Simulation summary

B3LYP-D4/C-PCM predicts that the transition state in the aqueous oxidation of the Si-Si bond of Si(SiH3)F2-SiH3 (a cluster model of silicon) by Br2 (3 further explicit waters, etchant at 1 mol/L, one-step oxidation; at this point: Si-O forms, Si-Br forms, Si-Si breaks, Br-Br breaks and H transfer) has a Si-Si distance (bond to the leaving group) of 2.409 Å, a magnitude of the imaginary frequency of 75 cm-1, a Si-O distance (forming bond) of 1.997 Å and an angle between the forming bond and the bond to the leaving group of 84 degrees. r2SCAN predicts that O vacancy in amorphous Ga–Zn–O with a cation ratio Ga:Zn of 2:1 (168-atom cell, configuration 7, Fermi energy at the conduction band edge, ½O2 reference) (remark: a learned potential made the glass; not checked against measurements; corrected for the glass's own relaxation) has a lowest formation energy plus long-range migration barrier (charge +2) of 4.35 eV. harmonic transition-state theory on r²SCAN+rVV10//rev-vdW-DF2 gives the H2O(a) + O(a) → 2 OH(a) step at the NbSi2(10-12) surface terminated by Si atoms (remark: the same calculation in rev-vdW-DF2 missed its lab check on barriers; the surface itself rearranges) a log10 of the forward rate constant in s⁻¹ (200 °C, per site at unit coverages) of 10.3, a log10 of the forward rate constant in s⁻¹ (300 °C, per site at unit coverages) of 10.5 and a log10 of the forward rate constant in s⁻¹ (400 °C, per site at unit coverages) of 10.6. rev-vdW-DF2 gives the reaction RuCl* → Ru* + Cl* on Ru/Si-terminated CsCl-type RuSi(110) (remark: this method puts whole depositions too far uphill) a reaction energy (each species adsorbed separately) of 0.81 eV.